Crystal	Space group	Functional	Result
Gd<sub>2</sub>HfS<sub>5</sub>	Pnma, no. 62	r2SCAN meta-GGA	hole effective mass along the c axis 0.49 m_0; m<sub>h</sub>* (∥ b) 0.76 m_0; hole effective mass along a 1.0 m_0
Cs<sub>3</sub>Ag<sub>2</sub>MnBr<sub>9</sub>	P-3m1, no. 164	r2SCAN+U+rVV10	mean Cs Bader volume 36.7 Å^3; mean Ag Bader volume 17.3 Å^3; mean Mn Bader volume 11.5 Å^3; mean Br Bader volume 34.2 Å^3
Ba<sub>3</sub>Ga<sub>4</sub>Ge<sub>4</sub>	C2/m, no. 12	r2SCAN meta-GGA	PDOS(E<sub>F</sub>) of barium 5d orbitals per eV per atom of Ba 0.33; PDOS(E<sub>F</sub>) of gallium 4s orbitals per eV per atom of Ga 0.058; PDOS(E<sub>F</sub>) of gallium 4p orbitals per eV per atom of Ga 0.20; PDOS(E<sub>F</sub>) of germanium 4s orbitals per eV per atom of Ge 0.020; PDOS(E<sub>F</sub>) of germanium 4p orbitals per eV per atom of Ge 0.16
ThSnTe3	P21/m	r2SCAN+rVV10	conduction-band effective mass 1.00 m_0
BaMo(BO<sub>3</sub>)<sub>2</sub>	P-1, no. 2	r2SCAN+U	average Ba Bader charge 1.69 e; average Mo Bader charge 2.47 e; average B Bader charge 2.41 e; average O Bader charge -1.50 e
Li4Rh2TlIn	P-4m2	r2SCAN meta-GGA	average volume per atom 15.6 Å³/atom
K<sub>2</sub>TiSe<sub>3</sub>	C2/c, no. 15	r2SCAN+rVV10 shifted to the HSE06 gap	refractive index at 589 nm normal to the ab plane 2.45; n (E ∥ a, λ = 589 nm) 2.47; refractive index along the b axis at 589 nm 2.65
LaPtIn	Pnma, no. 62	r2SCAN meta-GGA	occupation n_5s per In atom 1.2; indium 5s band centre (filled states only, Fermi level at zero) -5.89 eV; occupation n_5p per In atom 2.0; indium 5p band centre (filled states only, Fermi level at zero) -2.71 eV